Computed values

| Formula | Space group | Case | Functional | Remark | Result |
|---|---|---|---|---|---|
| HfAgZn | I4mm | neutral H interstitial, 27-atom cell | DFT (PBEsol) | - | near-Fermi-level density of states (DOS, window half-width ≈ 0.4 eV) 0.690 states/eV per atom |
| Rh2Cu | P-3m1 | - | r²SCAN+rVV10 | - | near-Fermi-level density of states (DOS, window half-width ≈ 0.4 eV) 1.134 states/eV per atom |
| VRh2 | Pnma | - | v2-sregTM | - | near-Fermi-level density of states (DOS, window half-width ≈ 0.4 eV) 0.924 states/eV per atom |
| Sc2TiGa9 | P4/mmm | neutral Sc interstitial, 24-atom cell | DFT (PBEsol) | - | near-Fermi-level density of states (DOS, window half-width ≈ 0.4 eV) 0.407 states/eV per atom |
| AgPS | Pnma | - | DFT (PBEsol) | - | near-Fermi-level density of states (DOS, window half-width ≈ 0.4 eV) 0.072 states/eV per atom; Hill shear modulus 21.00 GPa; VRH Young's modulus 57.00 GPa; Voigt-Reuss-Hill Poisson ratio ν_VRH 0.357; vL (polycrystal) 4.480 km s⁻¹; polycrystalline transverse sound velocity 2.111 km s⁻¹ |
| rutile tungsten dioxide | P4_2/mnm | sulfur dopant on an oxygen site (S_{O}), dopant: S, 6.25% | r2SCAN meta-GGA | doubtful: the cells may differ in a second way, such as a distortion that only some of them made, so their differences needn't come from the stated change | near-Fermi-level density of states (DOS, window half-width ≈ 0.4 eV) 0.291 states/eV per atom |
| Sr2MnRh4Sb3 | P-4m2 | - | HSE06 hybrid DFT | not the ground state | near-Fermi-level density of states (DOS, window half-width ≈ 0.4 eV) 0.453 states/eV per atom; spin polarisation of the electronic states near the Fermi level -5.50 %; largest local spin magnetic moment μ_spin 4.418 μ_B |
| Y7Ga3N2 | P2/m | aluminum dopant on a gallium site (Al_{Ga}) (16-fold site), site fraction 1/6 | r2SCAN meta-GGA | - | near-Fermi-level density of states (DOS, window half-width ≈ 0.4 eV) 0.398 states/eV per atom |